compound & space group & case & method & remark & theoretical electronic band gap [eV] & experiment \\
\hline
TaRu3Co2Al4 & Amm2 & - & BEEF-vdW & - & 0.00 & - \\
PtFeO2 & - & film with its surfaces parallel to the (11-20) planes, thickness ≈ 8 Å, indices referred to the ordered cell, Co substituted for the outermost Fe & BEEF-vdW & - & 0.00 & - \\
BaZn2Ga5 & Immm & - & r²SCAN & - & 0.00 & - \\
trigonal lithium niobate & - & - & vdW-DF-cx & - & 3.32 & band gap = 4.0 eV (trigonal) \\
SnBiSe & P3m1 & freestanding sheet, 2-layer slab & HISS+SOC & - & 0.00 & - \\
Sr2AuSb & Fm-3m & (110) slab, thickness t = 5.5 Å & HSE06 & - & 0.71 & - \\
SrScPt2Zn & I-4m2 & (100) surface, 4.2 Å film & r2SCAN+SOC & - & 0.00 & - \\
YGaGe & P3m1 & (11-20) slab, thickness t = 8.2 Å & HISS & - & 0.00 & - \\
ordered Mg0.5Zn0.5La & P4/mmm & (110) slab, thickness t = 10.7 Å & HSE06 & - & 0.00 & - \\
IrPd5 & P-6m2 & (11-20) slab, thickness t = 4.1 Å & r²SCAN & - & 0.00 & - \\
ordered Hf0.75Zr0.25Se1.5Te0.5 & Cm & freestanding sheet, 1L & HISS+SOC & - & 0.71 & - \\
W3Se3S2Te & Cm & - & HSE06+D3 & - & 1.32 & - \\
Cs2SnCl3Br & I4mm & - & HSE06 & - & 2.18 & - \\
monoclinic Pt3Si & - & (010) slab, thickness t = 3.9 Å & PBEsol & - & 0.00 & - \\
Cr3W2 & C2/m & - & r²SCAN & - & 0.00 & - \\
CdHgSeTe & Pmc21 & - & HISS & - & 0.98 & - \\
V2MnRu3 & P4/mmm & - & PBEsol+DMFT & not the ground state & 0.00 & - \\
Ca2CdPSb & Cmc21 & - & PBEsol & - & 0.75 & - \\
FeRh2Co & I-4m2 & - & r²SCAN & - & 0.00 & - \\
TiV2Se6 & C2/m & - & HISS & - & 0.00 & - \\
Sc3Au2CuZn3 & P-62m & - & vdW-DF & - & 0.00 & - \\
CoNi2Cu & R-3m & (11-20) slab, thickness t = 7.4 Å & HSE06 & - & 0.00 & - \\
MnAuZn2 & I-4m2 & - & vdW-DF2 & - & 0.00 & - \\
BaCaCdAs2 & Cmc21 & (010) slab, thickness t = 8.8 Å & HISS & - & 1.22 & - \\